Calculated properties

a mean-field microkinetic model on r²SCAN+rVV10//rev-vdW-DF2 (worse than guessing on published processes) run on thermal CoSi2 ALD on Co/Si-terminated CoSi2(110) using Co(iPr-dad)2/SiH3CH3 cycles, doses: 10 Pa for 2 s then 100 Pa for 10 s, with 5 s purges, iPr-dad: 1,4-diisopropyl-1,4-diazabutadiene (remark: this model missed its lab check; the model has no sink for the precursor's carbon, so any that stays limits growth; no growth of CoSi2, with solid Si3N4 favoured; that may be false, as this functional puts deposition too far uphill) finished: net growth per cycle (GPC) of Co at 100 °C = 0.00 atoms/nm², net growth per cycle (GPC) of Si at 100 °C = 0.00 atoms/nm²